- P63/mcm Ti5Si3(0001) on P-3m1 SrZn2As2(0001): r²SCAN+rVV10 with HSE06 band edges (remark: this method failed a lab check: a barrier's change between two metals on one substrate) electron barrier 0.220 eV, hole barrier 0.868 eV
- film of AgMg(110) on Li-terminated γ-LiAlO2-structured LiAlO₂(101): r²SCAN+rVV10 with HSE06 band edges electron barrier 2.39 eV
- Mo(111)/ML WSSe (Se side down): r²SCAN+rVV10 with HSE06 band edges (remark: this method failed a lab check: a barrier's change between two contacts, against spectra) electron barrier 0.725 eV, hole barrier 1.20 eV
- Fm-3m Ca(110) on Pm-3m TlBr(110): r²SCAN+rVV10 with HSE06 band edges (remark: this method failed a lab check: a barrier's change between two metals on one substrate) electron barrier -0.295 eV, hole barrier 2.15 eV